Simulation summary

crystal & symmetry & system & theory & remark & surface formation energy [J m⁻²] \\
\hline
Ba3Rh & Cmcm & (110) surface, 12.2 Å film & r²SCAN & - & 0.5 \\
LaPtGa2Al(100) slab & Imm2, #44 & t_film = 8.5 Å & HSE06 & doubtful: it includes the strain energy of another functional's geometry & 1.3 \\
β-PtO2(001) slab & Pnnm, #58 & t_film = 6.3 Å & SevenNet-0 (machine-learned potential) & - & 1.4 \\
Ag2GeTe3(010) slab & Cc, #9 & t_film = 13.3 Å & PBEsol & - & 0.3 \\